At the DFT-r2SCAN level, Ti$_3$CoAl$_2$C (Fd$\bar{3}$m, cubic) shows a heat of formation of -0.7 eV per atom.
At the r2SCAN+rVV10 level, C14H12CdO8S (P2/c) shows a heat of formation of -0.5 eV per atom.
At the r2SCAN+rVV10 level, C12H9EuN2O8 (Cc, no. 9) shows a heat of formation of -0.7 eV per atom.
According to DFT-r2SCAN, Ta$_4$VS$_8$ (P6$_3$/mmc, hexagonal) has a heat of formation of -1.3 eV per atom.